Zr2S3Se, sheet by DFT-LDA → ionization energy 6.3 eV
GeS, 2D sheet by DFT (PBE) → ionization energy 5.1 eV
TiBr2, 2D sheet, +2.4% uniaxial strain along a shortest lattice vector, other dimensions held by PBEsol+SOC → ionization energy 4.4 eV
PbO, 2D sheet, +1% biaxial strain in its plane by DFT-LDA → ionization energy 5.0 eV
Hf2Se3S, 2D sheet by PBE0@PBE → ionization energy 6.4 eV
Zr4S5Se3, sheet, +1.6% biaxial strain in its plane by r2SCAN meta-GGA → ionization energy 6.4 eV
Sn2ZrS6, 2D sheet, on the lattice of Sn2GeS6 by DFT (PBEsol) → ionization energy 6.6 eV
SnSSe, 2D sheet by r2SCAN meta-GGA (remark: doubtful) → ionization energy 5.8 eV